Calculated properties

Q: What does r²SCAN+D4 give for B2 LaMg?
A: The formation energy is -0.1 eV per atom.
As measured, LaMg (Pm-3m) has a formation enthalpy of -24.3 kJ/mol (298 K).

Task: estimate the r²SCAN0 result for pyrochlore Yb$_2$Ti$_2$O$_7$.
Answer: formation energy -3.7 eV per atom

Q: What does r²SCAN+rVV10 give for NaYbP$_2$S$_6$ [P-1]?
A: The formation energy is -1.0 eV per atom.

Q: What does optB86b-vdW give for L12 TiRh$_3$?
A: The formation energy is -0.6 eV per atom.